First-principles data

Q: What does r²SCAN on r²SCAN+rVV10 geometries give for a free-standing (111) film of 3 cation layers cut from polar orthorhombic (Pca21) ZrO2 (polar axis c, in-plane lattice relaxed, with areas as cut, bare, faces named by its polarization as cut) (remark: not checked against measurements)?
A: The parent bulk phase energy with the monoclinic (P21/c) bulk set to zero is 50.0 meV per cation.

Q: What does r²SCAN+rVV10 give for a free-standing (011) film of 5 cation layers cut from polar orthorhombic (Pmn21) HfO2 (indexed on a 3.4 × 5.1 × 3.8 Å cell, 1×2 cell, with 1 × (O²⁻ added on the positive face and O²⁻ taken off on the negative face) per 87 Å² cell) (remark: not checked against measurements)?
A: The parent bulk phase energy with the monoclinic (P21/c) bulk set to zero is 109.9 meV per cation.

Q: What does one-shot HSE06 on r²SCAN+rVV10 orbitals and geometries give for an isolated slab with 6 metal-atom layers built from bulk P42/nmc Hf0.5Zr0.5O2 in the (110) orientation (Miller indices referred to a 3.6 × 3.6 × 5.2 Å cell, alternating Hf and Zr planes, 2 HF adsorbed per 26 Å² cell on each surface) (remark: not checked against measurements)?
A: The parent bulk phase energy with the monoclinic (P21/c) bulk set to zero is 125.9 meV per cation.